First-principles data

| Crystal | Symmetry | Case | Method | Remark | Result |
|---|---|---|---|---|---|
| ordered WS0.5Se1.5 | P-3m1 | P-3m1 order with 5% unlike pairs | SevenNet-l3i5+D3(BJ) (machine-learned potential) | - | configurational energy (P3m1 ordering taken as zero) 1.657 meV per atom |
| NbZrN2 | P-3m1 | - | r2SCAN | doubtful | configurational energy (P3m1 ordering taken as zero) 8.752 meV per atom |
| WSSe | P-6m2 | P-6m2 order with 5% unlike pairs | HSE06 | doubtful: it includes the strain energy of another functional's geometry | configurational energy (P3m1 ordering taken as zero) 0.465 meV per atom |
| AgNaCl2 | R-3m | - | r2SCAN | - | configurational energy (P3m1 ordering taken as zero) 2.941 meV per atom |
| MoHfN2 | P-3m1 | P-3m1 order with 25% unlike pairs | PET-OMat-S (machine-learned potential) | - | configurational energy (P3m1 ordering taken as zero) 0.116 meV per atom |
| ordered ZnSe0.5Te0.5 | P1 | - | r2SCAN | doubtful: it includes the strain energy of another functional's geometry | configurational energy (P3m1 ordering taken as zero) -5.156 meV per atom |
| Mo2SSe3 | P-3m1 | P-3m1 order with 20% unlike pairs | PBE+D3(BJ) | - | configurational energy (P3m1 ordering taken as zero) 1.150 meV per atom |
| WTaZrC3 | P-3m1 | P-3m1 order with 0% unlike pairs | PET-MAD-S 1.6 (machine-learned potential) | - | configurational energy (P3m1 ordering taken as zero) 18.22 meV per atom |
| ordered MoS1.5Se0.5 | P-6m2 | P-6m2 order with 15% unlike pairs | LDA | doubtful: it includes the strain energy of another functional's geometry | configurational energy (P3m1 ordering taken as zero) 2.260 meV per atom |
| ordered SnS0.5Se1.5 | P-3m1 | P-3m1 order with 12% unlike pairs | PBE+rVV10L | doubtful: it includes the strain energy of another functional's geometry | configurational energy (P3m1 ordering taken as zero) 0.098 meV per atom |
| MoSSe | P63mc | - | vdW-DF-cx | doubtful: it includes the strain energy of another functional's geometry | configurational energy (P3m1 ordering taken as zero) -3.654 meV per atom |
| MoZrN2 | P-3m1 | P-3m1 order with 25% unlike pairs | PET-OMAD-S (machine-learned potential) | - | configurational energy (P3m1 ordering taken as zero) -2.332 meV per atom |
| InScYN3 | P-3m1 | P-3m1 order with 33% unlike pairs | PBEsol | - | configurational energy (P3m1 ordering taken as zero) 0.590 meV per atom; hole effective mass m_h* harmonically averaged over directions 0.409 mₑ |
| AuSb2GaTe5 | P-3m1 | P-3m1 order with 33% unlike pairs | LDA | doubtful: it includes the strain energy of another functional's geometry | configurational energy (P3m1 ordering taken as zero) -0.018 meV per atom |
| NbSSe | P-6m2 | P-6m2 order with 5% unlike pairs | LDA | doubtful: it includes the strain energy of another functional's geometry | configurational energy (P3m1 ordering taken as zero) 4.171 meV per atom |
| ordered Mg0.5Zn0.5O | Pmn21 | - | MACE-MPA-0 (machine-learned potential) | - | configurational energy (P3m1 ordering taken as zero) -0.266 meV per atom |